Task: estimate the PBE0-D3(BJ)/SMD//B3LYP-D4 result for Ti–O bond cleavage in Ti(OH)3-OTi(OH)3 (a cluster model of TiO2) by HF in aqueous solution (no additional explicit waters, 1 M etchant, path with the incoming group binding the metal first) (remark: this method missed its lab check; includes the metal's uptake of water; the metal may hold too few waters; forms with a further bridge, which can be much lower, were left out).
Answer: ΔG(separated reactants → reactant complex) at 25 °C -12.7 kJ mol⁻¹, G_rel of the Ti–F bond-forming, H-transfer transition state TS1 (25 °C, zero at separated reactants) -1.1 kJ mol⁻¹, free-energy difference at 25 °C (first intermediate, with the bond intact and a non-water entering group attached to the metal, minus separated reactants) -42.2 kJ mol⁻¹, ΔG(TS2, 2 H transfers) vs. separated reactants at 25 °C 18.6 kJ mol⁻¹, relative Gibbs energy ΔG of INT2 (bond uncleaved, incoming non-water group bound to the metal, 25 °C, separated reactants as zero) -7.4 kJ mol⁻¹ and relative Gibbs energy of TS3 (Ti-O scission, 25 °C, separated reactants = 0) -1.3 kJ mol⁻¹

Task: estimate the LC-ωPBE-D3(BJ)/SMD//B3LYP-D4 result for the cleavage of the Si-C bond of Si(OH)3-C6H5 by water in aqueous solution, with Si(OH)3-C6H5 as a cluster model of a low-k film as made or after a plasma (direct reaction in pure water with 3 more waters included explicitly, no intermediate adduct) (remark: this method missed its lab check).
Answer: ΔG(separated reactants → reactant complex) at 25 °C 8.3 kJ mol⁻¹, TS free energy vs. isolated reactants (Si-O made, Si-C broken, 4 H transfers) at 25 °C 166.7 kJ mol⁻¹ and ΔG_PC relative to isolated reactants (T = 25 °C) -78.3 kJ mol⁻¹

Q: What does DLPNO-CCSD(T)/CBS//B3LYP-D4 plus ωB97M-V/SMD solvation give for the aqueous cleavage of the Si-O bond of Si(OSiH3)(OH)2-OSiH3 (a cluster model of SiO2) by water (2 further explicit waters, in pure water, associative path) (remark: this method missed its lab check)?
A: The ΔG(separated reactants → reactant complex) at 25 °C is 18.9 kJ mol⁻¹, the G(TS1) − G(separated reactants) for Si–O formation at 25 °C is 66.2 kJ mol⁻¹, the free energy of intermediate 1 (adduct) at 25 °C with respect to the separated reactants is 63.3 kJ mol⁻¹, the G_rel of intermediate 2 (adduct, 25 °C, reference: reactants at infinite separation) is 102.0 kJ mol⁻¹ and the ΔG_PC relative to isolated reactants (T = 25 °C) is 34.6 kJ mol⁻¹.

Task: estimate the ωB97M-V/C-PCM//B3LYP-D4 result for the reaction of aqueous HF with SiH(SiH3)2-H (a cluster model of silicon) that breaks the Si-H bond (1 extra explicit H2O, 1 M etchant, direct path, no adduct) (remark: this method missed its lab check).
Answer: ΔG(separated reactants → reactant complex) at 25 °C 33.5 kJ mol⁻¹, ΔG_TS relative to the free reactants at 25 °C (Si–F formed, Si–H broken, H transferred) 163.9 kJ mol⁻¹ and ΔG_PC relative to isolated reactants (T = 25 °C) -38.8 kJ mol⁻¹

Q: What does ωB97M-V/SMD//B3LYP-D4 give for F⁻-induced Ge–Si bond scission in the SiGe model cluster GeH2F-SiH3 in water (1 M etchant, +3 explicit H2O, direct reaction, no adduct formed) (remark: this method missed its lab check)?
A: The ΔG(separated reactants → reactant complex) at 25 °C is 37.2 kJ mol⁻¹, the Gibbs energy of the first transition state relative to the separated reactants (Ge-F forms, Ge-O forms and Ge-Si breaks, 25 °C) is 144.5 kJ/mol, the ΔG of the intermediate vs. separated reactants (bond broken, new group bound to the center, 25 °C) is 133.8 kJ mol⁻¹, the relative free energy of the second transition structure (H transfer) at 25 °C, with the sum of the isolated reactants set to zero is 135.4 kJ mol⁻¹ and the ΔG_PC relative to isolated reactants (T = 25 °C) is -11.4 kJ mol⁻¹.

Task: estimate the r²SCAN-D4/SMD//B3LYP-D4 result for the aqueous cleavage of the Ge-O bond of Ge(GeH3)3-OH (a cluster model of germanium) by OH⁻ (explicit solvation by 3 further H2O, 1 mol dm⁻³ etchant, by an associative mechanism) (remark: this method missed its lab check).
Answer: ΔG(separated reactants → reactant complex) at 25 °C 5.3 kJ mol⁻¹, ΔG(separated reactants → intermediate adduct) at 25 °C 33.9 kJ mol⁻¹, free-energy change from the separated reactants to the second transition state (Ge–O bond scission accompanied by hydrogen transfer) at 25 °C 29.8 kJ mol⁻¹ and ΔG_PC relative to isolated reactants (T = 25 °C) 3.6 kJ mol⁻¹

Task: estimate the ωB97M-V/C-PCM//B3LYP-D4 result for Si–Si bond cleavage in the silicon cluster model SiH3-SiH3 by HF2⁻ in aqueous solution (no added explicit waters, c(etchant) = 1 mol dm⁻³, via an associative pathway) (remark: this method missed its lab check; with so few waters the separated reactants lie too high, so the etchant seems too reactive).
Answer: ΔG(separated reactants → reactant complex) at 25 °C 25.1 kJ mol⁻¹, G(TS1) − G(separated reactants) for Si–F formation at 25 °C 68.7 kJ mol⁻¹, ΔG(separated reactants → intermediate adduct) at 25 °C 51.2 kJ mol⁻¹, Gibbs energy ΔG of the second TS (silicon–silicon bond cleavage and hydrogen transfer) relative to the separate reactants at 25 °C 71.0 kJ mol⁻¹ and ΔG_PC relative to isolated reactants (T = 25 °C) -93.4 kJ mol⁻¹

Q: What does ωB97M-V/C-PCM//B3LYP-D4 give for Si(SiH3)2(OH)-H + H2O (aqueous Si–H cleavage, NH3-assisted, Si cluster model) (explicit solvation by 3 further H2O, 1 mol dm⁻³ etchant, by an associative mechanism) (remark: this method missed its lab check)?
A: The ΔG(separated reactants → reactant complex) at 25 °C is 19.8 kJ mol⁻¹, the G_rel of the Si–O bond-forming, H-transfer transition state TS1 (25 °C, zero at separated reactants) is 50.0 kJ mol⁻¹, the free energy of intermediate 1 (adduct) at 25 °C with respect to the separated reactants is 45.6 kJ mol⁻¹, the Gibbs free energy change at 25 °C from the separated reactants to the second intermediate, with the bond broken and a new group bonded to the central atom is 65.6 kJ mol⁻¹ and the ΔG_PC relative to isolated reactants (T = 25 °C) is -47.2 kJ mol⁻¹.

Q: What does PBE0-D3(BJ)/SMD//B3LYP-D4 give for the aqueous cleavage of the Si-O bond of Si(OH)2-O in the ring Si(OH)2O(SiH2O)4 (a cluster model of SiO2) by HO2⁻ (keeping its O-O bond) (3 further explicit waters, etchant at 1 mol/L, associative path) (remark: this method missed its lab check)?
A: The ΔG(separated reactants → reactant complex) at 25 °C is -20.0 kJ mol⁻¹, the G(TS1) − G(separated reactants) for Si–O formation at 25 °C is 24.2 kJ mol⁻¹, the ΔG(separated reactants → intermediate adduct) at 25 °C is -0.5 kJ mol⁻¹, the Gibbs energy of the Si–O cleavage transition state (TS2) at 25 °C measured from the reactants at infinite separation is 40.0 kJ mol⁻¹ and the ΔG_PC relative to isolated reactants (T = 25 °C) is -2.0 kJ mol⁻¹.

Q: What does ωB97M-V/C-PCM//B3LYP-D4 give for F⁻-induced In–O bond scission in the In2O3 model cluster In(OH)2(H2O)-OIn(OH)2(H2O) in water (extra explicit waters: 3, etchant: 1 M, path: new group binds to the metal first) (remark: this method missed its lab check; includes the metal's uptake of water; the metal may hold too few waters; forms with a further bridge, which can be much lower, were left out)?
A: The ΔG(separated reactants → reactant complex) at 25 °C is -69.0 kJ mol⁻¹, the G(TS1) − G(separated reactants) for In–F formation at 25 °C is -42.1 kJ mol⁻¹, the Gibbs free energy of the intermediate (bond intact, new non-water ligand on the metal) relative to the separated reactants at 25 °C is -84.3 kJ mol⁻¹, the Gibbs energy of the In–O cleavage transition state (TS2) at 25 °C measured from the reactants at infinite separation is -46.0 kJ mol⁻¹ and the ΔG_PC relative to isolated reactants (T = 25 °C) is -54.6 kJ mol⁻¹.

Task: estimate the LC-ωPBE-D3(BJ)/SMD//B3LYP-D4 result for the cleavage of the Ge–Ge bond in the Ge cluster model GeH2(OH)-GeH3 by aqueous NH2O⁻ (explicit solvation by 3 further H2O, 1 mol dm⁻³ etchant, by an associative mechanism) (remark: this method missed its lab check).
Answer: ΔG(separated reactants → reactant complex) at 25 °C 7.3 kJ mol⁻¹, free energy of intermediate 1 (adduct) at 25 °C with respect to the separated reactants 12.2 kJ mol⁻¹, ΔG‡ of TS2 (Ge–Ge scission, 25 °C) measured from the separated reactants 80.2 kJ mol⁻¹, Gibbs free energy change at 25 °C from the separated reactants to the second intermediate, with the bond broken and a new group bonded to the central atom 63.2 kJ mol⁻¹, G_rel of the 3rd TS (H transfer, T = 25 °C, zero at separated reactants) 86.7 kJ mol⁻¹ and ΔG_PC relative to isolated reactants (T = 25 °C) 9.3 kJ mol⁻¹

Q: What does LC-ωPBE-D3(BJ)/SMD//B3LYP-D4 give for the Si-Si bond oxidation of SiF3-Si(SiH3)(GeH3)2 (SiGe cluster model) by HO2⁻ in aqueous solution (stepwise oxidation mechanism, 3 additional explicit waters, etchant concentration 1 mol/L) (remark: this method missed its lab check)?
A: The ΔG(separated reactants → reactant complex) at 25 °C is 20.6 kJ mol⁻¹, the ΔG(separated reactants → intermediate adduct) at 25 °C is -52.1 kJ mol⁻¹, the ΔG‡ of TS2 for Si–O formation with Si–Si cleavage, O–O cleavage and H transfer at 25 °C, measured from the separated reactants is 6.4 kJ mol⁻¹ and the ΔG_PC relative to isolated reactants (T = 25 °C) is -566.6 kJ mol⁻¹.

Task: estimate the r²SCAN-D4/SMD//B3LYP-D4 result for the aqueous cleavage of the Ge-Ge bond of GeH2(OH)-GeH3 (a cluster model of germanium) by water (helped by NH3) (3 further explicit waters, etchant at 1 mol/L, associative path) (remark: this method missed its lab check).
Answer: ΔG(separated reactants → reactant complex) at 25 °C 17.4 kJ mol⁻¹, free energy of intermediate 1 (adduct) at 25 °C with respect to the separated reactants 47.1 kJ mol⁻¹, ΔG‡ of TS2 (Ge–Ge scission, 25 °C) measured from the separated reactants 98.5 kJ mol⁻¹, Gibbs free energy change at 25 °C from the separated reactants to the second intermediate, with the bond broken and a new group bonded to the central atom 81.7 kJ mol⁻¹, G_rel of the 3rd TS (H transfer, T = 25 °C, zero at separated reactants) 92.4 kJ mol⁻¹ and ΔG_PC relative to isolated reactants (T = 25 °C) 12.9 kJ mol⁻¹

Q: What does LC-ωPBE-D3(BJ)/SMD//B3LYP-D4 give for OH⁻ attack in water that cleaves the Ge–O bond of Ge(OH)3-OSiH3 (a molecular model of SiGe oxide) (explicit solvation by 2 further H2O, 1 mol dm⁻³ etchant, by an associative mechanism) (remark: this method missed its lab check)?
A: The ΔG(separated reactants → reactant complex) at 25 °C is -17.3 kJ mol⁻¹, the G_rel of the Ge–O bond-forming, H-transfer transition state TS1 (25 °C, zero at separated reactants) is 21.0 kJ mol⁻¹, the ΔG(separated reactants → intermediate adduct) at 25 °C is -29.3 kJ mol⁻¹, the Gibbs energy of the Ge–O cleavage transition state (TS2) at 25 °C measured from the reactants at infinite separation is -4.9 kJ mol⁻¹ and the ΔG_PC relative to isolated reactants (T = 25 °C) is -23.9 kJ mol⁻¹.

Task: estimate the PBE0-D3(BJ)/SMD//B3LYP-D4 result for the aqueous oxidation of the Si-Si bond of SiH(OH)-SiH2 in the ring SiH(OH)(SiH2)5 (a cluster model of amorphous silicon) by HO2⁻ (3 further explicit waters, etchant at 1 mol/L, multistep oxidation) (remark: this method missed its lab check).
Answer: ΔG(separated reactants → reactant complex) at 25 °C -16.8 kJ mol⁻¹, G(TS1) − G(separated reactants) for Si–O formation at 25 °C 24.6 kJ mol⁻¹, ΔG(separated reactants → intermediate adduct) at 25 °C 3.3 kJ mol⁻¹, ΔG‡ of TS2 for Si–O formation with Si–Si cleavage, O–O cleavage and H transfer at 25 °C, measured from the separated reactants 11.3 kJ mol⁻¹ and ΔG_PC relative to isolated reactants (T = 25 °C) -505.7 kJ mol⁻¹

Q: What does ωB97M-V/SMD//B3LYP-D4 give for the aqueous cleavage of the Si-N bond of Si(OPO(OH)2)(OH)2-NHSiH3 (a cluster model of nitride in phosphoric acid) by HF with H3PO4 (3 additional explicit water molecules, 1 M preassociated etchant, associative pathway) (remark: this method missed its lab check)?
A: The ΔG(separated reactants → reactant complex) at 25 °C is 3.8 kJ mol⁻¹, the G(TS1) − G(separated reactants) for Si–O formation at 25 °C is 19.3 kJ mol⁻¹, the free energy of intermediate 1 (adduct) at 25 °C with respect to the separated reactants is -12.6 kJ mol⁻¹, the Gibbs free energy of TS2 (Si–F bond formation with H transfer) relative to the separated reactants at 25 °C is 17.3 kJ mol⁻¹, the G_rel of intermediate 2 (adduct, 25 °C, reference: reactants at infinite separation) is -44.1 kJ mol⁻¹ and the relative Gibbs energy of TS3 (Si-O scission, 25 °C, separated reactants = 0) is 8.4 kJ mol⁻¹.

Q: What does r²SCAN-D4/SMD//B3LYP-D4 give for the aqueous cleavage of the Si-N bond of Si(SiH3)3-NHSiH3 (a cluster model of silicon-rich nitride) by water (3 further explicit waters, in pure water, associative path) (remark: this method missed its lab check)?
A: The ΔG(separated reactants → reactant complex) at 25 °C is 20.1 kJ mol⁻¹, the ΔG(separated reactants → intermediate adduct) at 25 °C is 90.9 kJ mol⁻¹ and the ΔG_PC relative to isolated reactants (T = 25 °C) is -8.2 kJ mol⁻¹.

Q: What does r²SCAN-D4/SMD//B3LYP-D4 give for the Si–N scission of a water-solvated silicon nitride cluster (Si(NHSiH3)2F-NHSiH3) by H3PO4 in combination with the H3O⁺ cation (3 additional explicit water molecules, 1 M preassociated etchant, associative pathway) (remark: this method missed its lab check)?
A: The ΔG(separated reactants → reactant complex) at 25 °C is 22.7 kJ mol⁻¹, the G(TS1) − G(separated reactants) for Si–O formation at 25 °C is 32.4 kJ mol⁻¹, the ΔG(separated reactants → intermediate adduct) at 25 °C is -0.6 kJ mol⁻¹, the Gibbs energy of the Si–N cleavage transition state (TS2) at 25 °C measured from the reactants at infinite separation is 8.2 kJ mol⁻¹ and the ΔG_PC relative to isolated reactants (T = 25 °C) is -40.3 kJ mol⁻¹.

Task: estimate the PBE0-D3(BJ)/SMD//B3LYP-D4 result for the aqueous cleavage of the Si-Ge bond of SiF3-Ge(SiH3)3 (a cluster model of SiGe) by water (3 further explicit waters, in pure water, associative path) (remark: this method missed its lab check).
Answer: ΔG(separated reactants → reactant complex) at 25 °C 23.7 kJ mol⁻¹, G_rel of the Si–O bond-forming, H-transfer transition state TS1 (25 °C, zero at separated reactants) 56.4 kJ mol⁻¹, free energy of intermediate 1 (adduct) at 25 °C with respect to the separated reactants 6.6 kJ mol⁻¹, Gibbs energy of the Si–Ge cleavage transition state (TS2) at 25 °C measured from the reactants at infinite separation 53.7 kJ mol⁻¹, Gibbs free energy change at 25 °C from the separated reactants to the second intermediate, with the bond broken and a new group bonded to the central atom 34.8 kJ mol⁻¹ and ΔG_PC relative to isolated reactants (T = 25 °C) -48.2 kJ mol⁻¹

Q: What does ωB97M-V/C-PCM//B3LYP-D4 give for the aqueous cleavage of the Ga-N bond of Ga(OH)F(H2O)-NHGa(OH)2(H2O) (a cluster model of GaN) by HF2⁻ (3 further explicit waters, etchant at 1 mol/L, a path on which the metal first binds the new group) (remark: this method missed its lab check; includes the metal's uptake of water; the metal may hold too few waters; forms with a further bridge, which can be much lower, were left out)?
A: The ΔG(separated reactants → reactant complex) at 25 °C is -0.2 kJ mol⁻¹, the G(TS1) − G(separated reactants) for Ga–F formation at 25 °C is 10.1 kJ mol⁻¹, the free-energy difference at 25 °C (first intermediate, with the bond intact and a non-water entering group attached to the metal, minus separated reactants) is -39.9 kJ mol⁻¹, the Gibbs free energy change ΔG on going from the separated reactants to the second TS (Ga–F bond formation) at 25 °C is -10.2 kJ mol⁻¹, the relative Gibbs energy ΔG of INT2 (bond uncleaved, incoming non-water group bound to the metal, 25 °C, separated reactants as zero) is -47.5 kJ mol⁻¹ and the G(TS3, Ga-N breaking + H transfer) − G(separated reactants) at 25 °C is 17.5 kJ mol⁻¹.

Q: What does ωB97M-V/SMD//B3LYP-D4 give for the aqueous cleavage of the Si-N bond of SiCl(OH)2-NHSiH3 (a cluster model of nitride with leftover Cl) by HO2⁻ (keeping its O-O bond) (explicit solvation by 3 further H2O, 1 mol dm⁻³ etchant, by an associative mechanism) (remark: this method missed its lab check)?
A: The ΔG(separated reactants → reactant complex) at 25 °C is -26.3 kJ mol⁻¹, the G(TS1) − G(separated reactants) for Si–O formation at 25 °C is 17.0 kJ mol⁻¹, the free energy of intermediate 1 (adduct) at 25 °C with respect to the separated reactants is -36.4 kJ mol⁻¹, the relative free energy of the second transition structure (H transfer) at 25 °C, with the sum of the isolated reactants set to zero is 28.1 kJ mol⁻¹, the G_rel of intermediate 2 (adduct, 25 °C, reference: reactants at infinite separation) is -0.1 kJ mol⁻¹ and the G_rel of the 3rd TS (H transfer, T = 25 °C, zero at separated reactants) is 21.4 kJ mol⁻¹.

Q: What does ωB97M-V/C-PCM//B3LYP-D4 give for the aqueous oxidation of the Ge-Ge bond of Ge(GeH3)(OH)F-GeH3 (a cluster model of germanium) by peracetic acid (3 further explicit waters, etchant at 1 mol/L, multistep oxidation) (remark: this method missed its lab check)?
A: The ΔG(separated reactants → reactant complex) at 25 °C is 32.0 kJ mol⁻¹, the G(TS1) − ΣG(isolated reactants) at 25 °C (Ge–O bond formation and 3 H transfers) is 70.6 kJ mol⁻¹, the ΔG(separated reactants → intermediate adduct) at 25 °C is 44.3 kJ mol⁻¹ and the ΔG_PC relative to isolated reactants (T = 25 °C) is -356.0 kJ mol⁻¹.

Task: estimate the r²SCAN-D4/SMD//B3LYP-D4 result for Si-C bond rupture in the Si(OH)3-C2H5 model cluster by acid hydrolysis with H3O⁺(aq), representing a pristine or plasma-processed low-k film (explicit solvation by 3 extra waters, 1 molar etchant, dissociative channel) (remark: this method missed its lab check; probably too high, as the hydronium must stay beside the bond).
Answer: ΔG(separated reactants → reactant complex) at 25 °C 21.5 kJ mol⁻¹, Gibbs energy of the first transition state relative to the separated reactants (Si-C breaks and H transfer, 25 °C) 152.9 kJ/mol, ΔG(separated reactants → intermediate) for bond cleavage without replacement at 25 °C 113.7 kJ mol⁻¹ and ΔG_PC relative to isolated reactants (T = 25 °C) -64.0 kJ mol⁻¹

Q: What does LC-ωPBE-D3(BJ)/SMD//B3LYP-D4 give for the combined attack of HF and H3O⁺ on a SiH(GeH3)2-GeH3 cluster representing SiGe with Si–Ge bond rupture in aqueous medium (3 additional explicit water molecules, 1 M preassociated etchant, direct pathway without adduct formation) (remark: this method missed its lab check)?
A: The ΔG(separated reactants → reactant complex) at 25 °C is 29.3 kJ mol⁻¹, the Gibbs energy of activation Δ‡G with respect to the separate reactants (Si-F forms as Si-Ge breaks, transfer of 3 H, T = 25 °C) is 151.6 kJ mol⁻¹ and the ΔG_PC relative to isolated reactants (T = 25 °C) is -24.7 kJ mol⁻¹.